Relaxed structures from a DFT study of interstitial O at the Ga core of the perfect 60° dislocation in GaAs (F-43m)

They can include metastable forms and reference structures, such as a clean host or a free molecule. Learned potentials proposed many of the starting structures, and made any amorphous part.

The defect in the dipole's cell (As288Ga288O), relaxed in r2SCAN:
577
Lattice="18.9511 -19.7375 -0.8986 22.6495 19.7375 0.508 0 0 16.0337" pbc="T T T"
As 24.807 -0.431 -0.229
As 22.977 -3.713 0.007
Ga 18.324 -2.879 -0.004
Ga 25.27 -2.87 0.004
Ga 23.165 -6.176 0.138
As 16.092 -3.755 0.085
As 20.656 -16.86 0.211
Ga 23.033 -16.028 0.207
As 23.191 -13.561 0.236
As 25.598 -10.282 0.23
Ga 20.925 -9.454 0.222
As 20.862 -6.994 0.162
As 27.925 -6.931 0.2
Ga 16.263 -6.195 0.223
As 29.924 -3.536 0.162
Ga 16.154 -16.016 0.271
As 16.287 -13.568 0.328
Ga 25.553 -12.772 0.251
Ga 18.589 -12.735 0.267
As 18.623 -10.282 0.267
Ga 27.94 -9.451 0.267
Ga 30.283 -6.066 0.263
O 31.347 -2.49 0.279
Ga 14.067 -9.481 0.387
As 14.008 -7.059 0.391
Ga 11.643 -3.018 0.417
As 11.139 -0.643 0.386
As 11.783 -10.29 0.512
Ga 33.172 -2.618 0.512
Ga 9.473 -6.37 0.622
As 7.162 -7.051 0.726
As 9.47 -3.987 0.745
As 40.449 -0.433 0.666
As 33.666 -0.218 0.745
Ga 36.016 0.506 0.696
As 36.498 2.913 0.841
Ga 5.175 -2.857 0.877
Ga 1.215 0.442 1.05
Ga 32.135 3.967 1.007
Ga 34.443 7.042 0.963
As 5.716 -0.441 1.075
Ga 8.139 0.331 1.067
As 8.827 2.745 1.138
As 29.908 3.079 1.143
As 32.13 6.356 1.062
As 11.317 6.005 1.249
Ga 27.565 7.067 1.241
Ga 29.814 10.279 1.165
Ga 11.358 3.452 1.264
Ga 13.652 6.926 1.325
As 13.66 9.449 1.274
As 27.524 9.489 1.258
Ga 25.336 13.587 1.342
Ga 25.444 3.742 1.415
As 18.405 6.154 1.408
As 25.314 6.186 1.355
Ga 20.711 6.983 1.404
As 20.671 9.445 1.377
Ga 16.007 10.271 1.35
Ga 22.976 10.281 1.353
As 23.031 12.737 1.382
As 16.078 12.759 1.357
Ga 18.438 13.562 1.4
As 25.51 16.039 1.421
As 14.443 -0.543 1.543
As 16.25 2.837 1.462
As 23.208 2.861 1.506
Ga 18.552 3.688 1.492
As 18.649 16.026 1.464
Ga 21.019 16.868 1.469
Ga 16.67 0.388 1.667
Ga 23.609 0.422 1.737
As 21.354 -0.439 1.75
As 28.266 -0.355 1.78
As 19.502 -3.717 2.024
Ga 21.772 -2.88 1.986
Ga 30.311 0.845 2.017
As 26.487 -3.676 2.085
Ga 14.927 -2.928 2.071
Ga 19.551 -16.022 2.226
Ga 22.042 -12.737 2.242
As 22.087 -10.273 2.229
Ga 24.414 -9.462 2.225
As 17.414 -7.014 2.228
As 24.368 -6.988 2.16
Ga 19.69 -6.172 2.159
Ga 26.689 -6.151 2.191
Ga 28.78 -2.778 2.19
As 17.218 -16.878 2.263
As 19.714 -13.564 2.264
Ga 15.185 -12.726 2.348
As 29.119 -10.312 2.291
Ga 17.482 -9.459 2.277
As 31.485 -6.881 2.31
As 15.198 -10.293 2.376
Ga 12.868 -6.265 2.413
As 12.747 -3.852 2.4
Ga 10.638 -9.522 2.54
Ga 33.872 -6.114 2.452
As 34.093 -3.631 2.54
As 10.612 -7.124 2.598
Ga 36.509 -2.854 2.591
As 37.018 -0.42 2.695
Ga 39.388 0.424 2.688
Ga 6.075 -6.209 2.755
Ga 8.462 -3.094 2.791
Ga 32.617 0.734 2.766
As 6.161 -3.777 2.856
Ga 35.468 3.797 2.868
As 35.542 6.218 2.946
As 2.284 -0.415 3.049
As 33.175 3.096 2.984
As 9.051 -0.727 3.093
Ga 4.659 0.436 3.078
As 5.213 2.864 3.108
Ga 7.659 3.621 3.138
Ga 30.996 7.113 3.089
As 30.964 9.515 3.147
Ga 28.768 3.886 3.163
As 7.763 6.114 3.162
As 28.721 6.297 3.225
Ga 10.141 6.894 3.232
As 12.667 2.707 3.307
As 24.114 9.455 3.349
Ga 12.492 10.323 3.258
Ga 26.396 10.302 3.279
As 26.428 12.738 3.329
Ga 13.144 0.236 3.425
As 26.596 2.915 3.427
Ga 14.986 3.639 3.422
As 14.879 6.125 3.354
As 21.882 6.161 3.414
Ga 17.207 6.968 3.399
Ga 24.162 7.006 3.363
As 17.182 9.445 3.364
Ga 19.512 10.265 3.382
As 19.579 12.731 3.402
Ga 21.908 13.566 3.397
Ga 24.445 16.889 3.442
As 19.763 2.86 3.522
Ga 22.037 3.705 3.494
As 22.112 16.023 3.465
As 17.892 -0.444 3.72
Ga 20.151 0.413 3.714
Ga 27.04 0.502 3.732
As 24.816 -0.428 3.784
As 22.97 -3.712 4.031
Ga 18.324 -2.878 4.007
Ga 25.258 -2.868 4.049
As 16.092 -3.754 4.094
As 20.658 -16.859 4.222
Ga 23.035 -16.025 4.217
As 23.194 -13.558 4.246
As 25.605 -10.274 4.238
Ga 20.923 -9.455 4.232
As 20.863 -6.995 4.172
As 27.951 -6.918 4.211
Ga 16.263 -6.194 4.232
Ga 23.167 -6.174 4.151
As 30.324 -3.426 4.172
Ga 16.134 -16.032 4.278
As 16.279 -13.579 4.337
Ga 25.557 -12.766 4.26
Ga 18.583 -12.741 4.275
As 18.621 -10.286 4.276
Ga 27.951 -9.438 4.276
Ga 30.291 -5.979 4.273
Ga 14.068 -9.479 4.396
As 14.008 -7.058 4.399
Ga 11.643 -3.018 4.424
As 11.139 -0.643 4.394
As 11.784 -10.287 4.522
Ga 32.897 -2.72 4.495
Ga 9.474 -6.37 4.63
As 7.162 -7.052 4.734
As 40.454 -0.435 4.683
As 33.521 -0.304 4.744
Ga 35.938 0.452 4.7
As 9.47 -3.987 4.752
As 36.471 2.875 4.849
Ga 5.176 -2.857 4.886
Ga 32.141 3.974 5.02
Ga 34.446 7.046 4.972
As 5.717 -0.441 5.084
Ga 8.14 0.331 5.076
Ga 1.219 0.443 5.063
As 8.827 2.744 5.147
As 32.132 6.362 5.071
As 29.908 3.106 5.155
Ga 27.566 7.067 5.247
Ga 29.815 10.279 5.173
Ga 11.358 3.453 5.273
As 11.317 6.006 5.258
Ga 13.652 6.926 5.335
As 13.659 9.449 5.284
As 27.525 9.488 5.266
Ga 25.444 3.743 5.425
As 18.405 6.155 5.417
As 25.315 6.187 5.363
Ga 20.711 6.984 5.413
As 20.671 9.445 5.387
Ga 16.004 10.275 5.359
Ga 22.976 10.28 5.361
As 23.032 12.737 5.392
As 16.068 12.764 5.365
Ga 18.433 13.56 5.409
Ga 25.336 13.586 5.351
As 25.511 16.038 5.431
As 16.25 2.838 5.47
As 23.208 2.863 5.515
Ga 18.552 3.689 5.5
As 18.657 16.023 5.484
Ga 21.024 16.866 5.485
As 14.442 -0.542 5.551
Ga 16.669 0.389 5.675
Ga 23.612 0.425 5.743
As 21.356 -0.437 5.759
As 28.273 -0.354 5.787
As 19.498 -3.717 6.037
Ga 21.767 -2.879 6.003
As 26.592 -3.652 6.066
Ga 14.925 -2.928 6.079
Ga 28.945 -2.769 6.118
Ga 30.274 0.902 6.082
Ga 19.545 -16.022 6.233
As 22.092 -10.268 6.237
Ga 24.421 -9.452 6.232
As 17.414 -7.015 6.237
As 24.382 -6.976 6.168
Ga 19.69 -6.171 6.168
Ga 26.708 -6.132 6.192
As 17.209 -16.881 6.27
As 19.713 -13.564 6.272
Ga 22.043 -12.734 6.25
As 29.118 -10.313 6.3
Ga 17.481 -9.46 6.286
As 31.472 -6.878 6.309
Ga 15.183 -12.729 6.356
As 15.198 -10.295 6.385
Ga 12.867 -6.264 6.421
As 12.745 -3.852 6.408
Ga 10.638 -9.52 6.549
Ga 33.852 -6.115 6.461
As 34.015 -3.63 6.514
As 10.611 -7.123 6.607
Ga 36.461 -2.857 6.579
As 36.983 -0.428 6.698
Ga 39.367 0.423 6.689
Ga 6.076 -6.209 6.763
Ga 8.464 -3.094 6.799
Ga 32.581 0.732 6.794
As 6.163 -3.778 6.863
Ga 35.469 3.791 6.873
As 33.177 3.088 6.991
As 35.541 6.213 6.954
As 9.052 -0.727 7.102
As 2.286 -0.416 7.06
Ga 4.661 0.436 7.088
As 5.214 2.864 7.117
Ga 7.659 3.622 7.146
Ga 30.997 7.116 7.099
Ga 28.764 3.9 7.176
As 7.763 6.114 7.17
As 28.72 6.307 7.237
Ga 10.141 6.894 7.241
As 30.964 9.516 7.156
As 12.668 2.707 7.315
Ga 12.486 10.327 7.264
Ga 26.398 10.299 7.287
As 26.43 12.736 7.337
Ga 13.145 0.236 7.433
As 26.598 2.914 7.434
Ga 14.986 3.639 7.431
As 14.878 6.126 7.363
As 21.883 6.161 7.422
Ga 17.206 6.97 7.407
Ga 24.162 7.006 7.371
As 17.18 9.447 7.372
As 24.115 9.454 7.357
Ga 19.511 10.265 7.391
As 19.576 12.73 7.411
Ga 21.906 13.563 7.406
As 19.762 2.861 7.529
Ga 22.036 3.706 7.503
As 22.114 16.02 7.478
Ga 24.447 16.888 7.454
As 17.891 -0.443 7.727
Ga 20.15 0.415 7.72
Ga 27.04 0.498 7.738
As 24.817 -0.431 7.789
As 23.004 -3.706 8.026
Ga 18.316 -2.878 8.014
Ga 25.312 -2.868 8.027
As 16.086 -3.755 8.102
As 20.654 -16.859 8.228
Ga 23.033 -16.025 8.224
As 25.607 -10.273 8.246
Ga 20.926 -9.453 8.239
As 20.868 -6.992 8.179
As 27.954 -6.915 8.219
Ga 16.261 -6.194 8.24
Ga 23.173 -6.17 8.156
As 30.332 -3.43 8.201
Ga 16.13 -16.034 8.287
As 16.278 -13.58 8.345
As 23.193 -13.558 8.253
Ga 25.556 -12.764 8.268
Ga 18.582 -12.741 8.284
As 18.622 -10.285 8.284
Ga 27.952 -9.435 8.285
Ga 30.298 -5.985 8.286
Ga 14.067 -9.48 8.404
As 14.007 -7.059 8.407
Ga 11.643 -3.018 8.433
As 11.14 -0.643 8.402
As 11.783 -10.289 8.529
Ga 32.881 -2.734 8.516
Ga 9.474 -6.369 8.639
As 7.162 -7.051 8.743
As 40.438 -0.435 8.684
Ga 35.924 0.448 8.713
As 9.47 -3.987 8.761
As 33.511 -0.314 8.756
Ga 5.181 -2.858 8.894
As 36.467 2.871 8.857
Ga 32.141 3.969 9.027
Ga 34.445 7.044 8.98
As 5.72 -0.442 9.092
Ga 8.142 0.331 9.084
Ga 1.21 0.442 9.067
As 32.132 6.358 9.079
As 8.828 2.745 9.155
As 29.907 3.105 9.163
Ga 29.814 10.28 9.182
Ga 11.359 3.453 9.281
As 11.317 6.006 9.266
Ga 13.651 6.929 9.342
Ga 27.565 7.068 9.261
As 13.656 9.452 9.29
As 27.524 9.489 9.277
Ga 25.444 3.743 9.432
As 18.405 6.154 9.424
As 25.314 6.187 9.372
Ga 20.711 6.983 9.421
As 20.672 9.443 9.394
Ga 16.001 10.277 9.366
Ga 22.977 10.278 9.37
As 23.033 12.734 9.398
As 16.062 12.767 9.372
Ga 18.425 13.561 9.415
Ga 25.338 13.584 9.358
As 25.518 16.036 9.438
As 16.25 2.837 9.478
As 23.208 2.862 9.521
Ga 18.551 3.689 9.508
As 18.625 16.025 9.479
Ga 21.004 16.866 9.485
As 14.442 -0.542 9.56
Ga 16.669 0.389 9.684
Ga 23.61 0.424 9.747
As 21.354 -0.437 9.763
As 28.271 -0.354 9.797
As 19.5 -3.718 10.034
Ga 21.769 -2.88 9.99
As 26.592 -3.653 10.074
Ga 14.924 -2.928 10.089
Ga 28.944 -2.767 10.136
Ga 30.273 0.9 10.091
Ga 19.545 -16.022 10.24
As 22.092 -10.268 10.245
Ga 24.421 -9.453 10.24
As 17.414 -7.015 10.243
As 24.383 -6.976 10.175
Ga 19.689 -6.171 10.173
Ga 26.709 -6.132 10.198
As 17.208 -16.881 10.278
As 19.713 -13.564 10.28
Ga 22.042 -12.734 10.258
As 29.118 -10.314 10.308
Ga 17.481 -9.461 10.293
As 31.472 -6.879 10.325
Ga 15.183 -12.729 10.364
As 15.197 -10.295 10.393
Ga 12.867 -6.264 10.429
As 12.744 -3.852 10.418
Ga 33.852 -6.115 10.473
As 34.01 -3.63 10.536
Ga 10.638 -9.521 10.556
As 10.611 -7.123 10.615
Ga 36.456 -2.858 10.592
As 36.98 -0.428 10.707
Ga 39.365 0.422 10.697
Ga 6.076 -6.209 10.772
Ga 8.464 -3.094 10.809
Ga 32.579 0.731 10.806
As 6.163 -3.778 10.873
Ga 35.468 3.79 10.881
As 33.176 3.087 11
As 35.541 6.212 10.962
As 9.053 -0.727 11.111
As 2.286 -0.417 11.061
Ga 4.661 0.436 11.092
As 5.214 2.864 11.124
Ga 30.996 7.115 11.106
Ga 7.659 3.621 11.154
Ga 28.769 3.891 11.192
As 7.763 6.114 11.178
As 28.721 6.301 11.248
Ga 10.141 6.893 11.249
As 30.964 9.516 11.164
As 12.668 2.707 11.324
Ga 12.486 10.326 11.274
Ga 26.396 10.301 11.297
As 26.429 12.737 11.346
Ga 13.144 0.236 11.442
As 26.596 2.916 11.443
Ga 14.987 3.639 11.439
As 14.879 6.125 11.369
As 21.882 6.16 11.43
Ga 17.206 6.969 11.414
Ga 24.162 7.005 11.381
As 17.181 9.446 11.377
As 24.115 9.454 11.366
Ga 19.511 10.264 11.397
As 19.577 12.729 11.413
Ga 21.907 13.563 11.411
As 19.762 2.86 11.537
Ga 22.037 3.705 11.51
As 22.115 16.02 11.471
Ga 24.448 16.888 11.454
As 17.892 -0.444 11.735
Ga 20.15 0.413 11.727
Ga 27.034 0.502 11.745
As 24.811 -0.427 11.792
As 22.973 -3.713 12.02
Ga 18.324 -2.879 12.019
Ga 25.263 -2.87 12.005
As 16.091 -3.754 12.109
As 20.657 -16.859 12.235
Ga 23.035 -16.025 12.231
Ga 20.923 -9.455 12.246
As 20.862 -6.995 12.185
As 27.953 -6.919 12.226
Ga 16.262 -6.194 12.248
Ga 23.165 -6.175 12.158
As 30.32 -3.425 12.224
Ga 16.133 -16.033 12.297
As 23.194 -13.558 12.261
Ga 25.557 -12.766 12.276
Ga 18.582 -12.741 12.292
As 18.62 -10.287 12.292
As 25.606 -10.275 12.255
Ga 27.952 -9.439 12.294
Ga 30.292 -5.979 12.296
As 16.279 -13.58 12.353
Ga 14.067 -9.48 12.412
As 14.008 -7.059 12.416
Ga 11.643 -3.018 12.443
As 11.139 -0.643 12.412
As 11.783 -10.289 12.537
Ga 9.473 -6.37 12.647
Ga 32.893 -2.726 12.551
As 40.453 -0.435 12.684
Ga 35.935 0.45 12.729
As 7.162 -7.052 12.752
As 9.471 -3.987 12.771
As 33.517 -0.308 12.77
Ga 5.176 -2.857 12.902
As 36.47 2.874 12.866
Ga 32.137 3.968 13.034
Ga 34.443 7.044 12.987
As 5.717 -0.441 13.099
Ga 8.14 0.331 13.092
Ga 1.218 0.442 13.07
As 32.13 6.357 13.086
As 8.827 2.744 13.163
As 29.911 3.079 13.176
Ga 29.814 10.279 13.191
Ga 11.358 3.452 13.29
As 11.317 6.005 13.274
Ga 13.653 6.925 13.35
Ga 27.565 7.068 13.268
As 13.66 9.446 13.296
As 27.524 9.489 13.285
Ga 25.444 3.741 13.443
As 18.405 6.154 13.432
As 25.314 6.186 13.381
Ga 20.711 6.983 13.43
As 20.67 9.444 13.402
Ga 16.005 10.274 13.372
Ga 22.975 10.28 13.378
As 23.032 12.737 13.406
As 16.071 12.762 13.376
Ga 18.434 13.559 13.421
Ga 25.336 13.586 13.366
As 25.511 16.038 13.445
As 16.25 2.837 13.487
As 23.207 2.862 13.531
Ga 18.552 3.688 13.516
As 18.658 16.022 13.47
Ga 21.025 16.865 13.484
As 14.443 -0.543 13.568
Ga 16.67 0.388 13.692
As 21.353 -0.439 13.772
As 28.261 -0.345 13.799
Ga 23.607 0.423 13.755
As 19.501 -3.718 14.046
As 26.496 -3.677 14.048
Ga 21.771 -2.881 14.002
Ga 14.927 -2.928 14.096
Ga 28.791 -2.782 14.062
Ga 30.29 0.872 14.129
Ga 19.55 -16.023 14.247
Ga 24.414 -9.462 14.248
As 24.366 -6.988 14.182
Ga 19.69 -6.172 14.182
Ga 26.686 -6.152 14.194
As 17.217 -16.879 14.285
As 19.714 -13.564 14.288
Ga 22.042 -12.738 14.266
As 22.087 -10.273 14.253
As 29.12 -10.313 14.317
Ga 17.481 -9.459 14.301
As 17.414 -7.014 14.252
As 31.493 -6.884 14.32
Ga 15.185 -12.726 14.372
As 15.198 -10.293 14.401
Ga 12.868 -6.265 14.438
As 12.747 -3.852 14.425
Ga 33.88 -6.117 14.483
As 34.097 -3.638 14.519
Ga 10.638 -9.522 14.565
As 10.612 -7.124 14.624
Ga 36.513 -2.859 14.58
As 37.018 -0.424 14.709
Ga 39.387 0.423 14.697
Ga 6.075 -6.209 14.78
Ga 8.462 -3.094 14.817
Ga 32.609 0.729 14.832
As 6.161 -3.778 14.881
Ga 35.469 3.797 14.888
As 33.178 3.095 15.005
As 35.542 6.218 14.969
As 9.051 -0.727 15.119
As 2.284 -0.415 15.072
Ga 4.659 0.436 15.102
As 5.213 2.864 15.132
Ga 30.995 7.113 15.114
Ga 7.659 3.621 15.162
Ga 28.771 3.889 15.193
As 7.763 6.114 15.186
As 30.964 9.515 15.172
As 12.668 2.707 15.332
As 28.72 6.299 15.253
Ga 10.142 6.894 15.258
Ga 12.495 10.321 15.278
Ga 26.396 10.302 15.305
Ga 14.987 3.638 15.448
As 14.879 6.125 15.379
As 21.882 6.16 15.439
Ga 17.207 6.968 15.423
Ga 24.161 7.006 15.388
As 17.182 9.446 15.386
As 24.114 9.455 15.375
Ga 19.511 10.265 15.407
As 19.578 12.731 15.424
As 26.428 12.738 15.354
Ga 21.908 13.566 15.42
Ga 13.144 0.235 15.45
As 19.762 2.86 15.546
As 26.599 2.912 15.452
Ga 22.036 3.704 15.519
As 22.111 16.023 15.485
Ga 24.445 16.889 15.465
As 17.892 -0.444 15.744
Ga 20.151 0.413 15.737
Ga 27.028 0.494 15.755
